Calculated properties

[r²SCAN+rVV10 shifted to the HSE06 gap] orthorhombic C6H5IO (space group P2_12_12_1): absorption threshold for vertical transitions at α = 1 μm⁻¹ = 4.61 eV, theoretical absorption onset relative to the band gap = 0.13 eV, absorption threshold for vertical transitions at α = 10 μm⁻¹ = 4.75 eV, 589 nm absorption coefficient due to k-conserving transitions = 0.00 per μm, photovoltaic efficiency limit of a 0.5 μm film from direct optical transitions = 0.0 %
[r2SCAN] tetragonal LuZnSn2 (space group P4/nmm): ε2^inter(3 eV) = 22, ε2^inter(5 eV) = 7.2
[r2SCAN] Mg3Rh5B2 (space group P4/mbm): ε2^inter(3 eV) = 10, ε2^inter(5 eV) = 6.5
[r2SCAN] MgNb3Co8 (space group P3m1): bulk modulus K = 183 GPa
[r²SCAN+rVV10] Cr2VTe6 (space group C2/m): average atomic basin volume of chromium from Bader analysis = 11.9 Å³, average atomic basin volume of vanadium from Bader analysis = 11.4 Å³, average atomic basin volume of tellurium from Bader analysis = 33.1 Å³
[r2SCAN] trigonal Sc4Hf3Zr2 (space group P3m1): theoretical E_gap with SO coupling = 0.00 eV
[r²SCAN shifted to the HSE06 gap] Li2NpSnSe4 (space group P2/m): b-axis refractive index at 589 nm = 2.91, refractive index at 589 nm nearly normal to the bc plane = 2.96, 589 nm refractive index for polarization 5° off the c-axis = 3.03
[r²SCAN+U+rVV10] monoclinic Fe2AuCl6 (space group C2): spin splitting between the valence band edges = 0.09 eV, conduction band edge splitting ΔEc between spin channels = 1.64 eV
[r2SCAN] tetragonal AcRuIrSi2 (space group I-4m2): nearest-neighbour Ir–Si distance = 2.39 Å, nearest-neighbour Ru–Si distance = 2.39 Å, nearest-neighbour Ac–Si distance = 3.35 Å
[r2SCAN] CaHfNi4Si4 (space group P4/mmm): hyperbolic bandwidth = 0.00 eV, ⟨ε2^inter⟩ (800–2500 nm) = 33
[r2SCAN] rhombohedral Sc3Rh4Cu (space group R-3m): 3d-projected local density of states at the Fermi level per eV per scandium atom = 0.22, 4d-projected local density of states at the Fermi level per eV per rhodium atom = 0.37, 3d-projected local density of states at the Fermi level per eV per copper atom = 0.18
[r2SCAN] orthorhombic RuSeS (space group Pmn2_1), ruthenium-99 Mössbauer spectra: δ(Ru) relative to metallic Ru = -0.48 mm/s, quadrupole coupling eQV_zz at the Ru site = 0.36 mm/s, Vzz(Ru) = 4.71 ×10²¹ V/m², (Vxx − Vyy)/Vzz at the Ru site = 0.90
[r²SCAN+U] CsCoO2 (space group Cmce): effective electron mass in the a direction = 14 m₀
[r²SCAN+rVV10] rhombohedral LiTl3U3Se8 (space group R-3m): energy above the convex hull = 41 meV per atom, cohesive energy = 4.40 eV/atom, mass per unit volume = 7.25 g/cc, formation energy E_f calculated with spin–orbit coupling (SOC) = -1.154 eV/atom
[r2SCAN] full-Heusler Ru2HfAl: volume-normalised absorption cross-section of a small spherical particle in water over 400–700 nm = 12 μm²/μm³, volume-normalised absorption cross-section of a small spherical particle in water over 700–1350 nm = 9.1 μm²/μm³
[r2SCAN] K2Pd3Tl (space group R-3m): unscreened Drude plasma energy = 4.09 eV, minimum principal-axis bare plasma energy ħω_p,min = 3.22 eV, position of the lowest plasmon resonance = 7.48 eV, quasi-static Q_LSPR (−ε1/ε2) at 633 nm = 0.04, αs (opaque sample) = 48 %, light transmittance τv of a 10 nm layer = 31 %
[r2SCAN] tetragonal Rh2PdSb (space group I4/mmm): CIELAB lightness L* = 81, a* (CIELAB colour) = 2, b* (CIELAB color) = 3, chroma in the CIE L*a*b* colour space = 3
[r2SCAN] tetragonal NiPdPtAl (space group I-4m2): DOS at the Fermi level = 0.54 per eV per atom
[r²SCAN+SOC] monoclinic BaScSe3 (space group C2/m): SOC-induced valence-band spin splitting = 0.00 meV, α (VB spin splitting) = 0.00 eV Å, SOC-induced conduction-band spin splitting = 0.00 meV, spin-splitting strength α in the conduction band = 0.00 eV Å
[r2SCAN] Cr6Rh5Ir (space group Immm): mean atomic volume = 13.6 Å^3/atom
[r2SCAN] monoclinic La2CuPtO6 (space group C2/m): average electron effective mass = 4.20 m₀
[r²SCAN+rVV10] monoclinic C15H10BrNO2 (space group Cc): mean atomic volume = 10.7 Å^3/atom
[r2SCAN] cubic YRhP (space group P2_13): 4d-projected local density of states at the Fermi level per eV per yttrium atom = 0.24, 4d-projected local density of states at the Fermi level per eV per rhodium atom = 0.18, 3p-projected local density of states at the Fermi level per eV per phosphorus atom = 0.099
[r2SCAN] rhombohedral Ca2La2Zn3 (space group R-3m): Vzz(Ca) = -2.01 ×10²¹ V/m², (Vxx − Vyy)/Vzz at the Ca site = 0.00, magnitude of the Ca quadrupole coupling constant = 1.98 MHz, frequency of the uppermost Ca NQR line = 0.424 MHz, Vzz(La) = 5.61 ×10²¹ V/m², (Vxx − Vyy)/Vzz at the La site = 0.00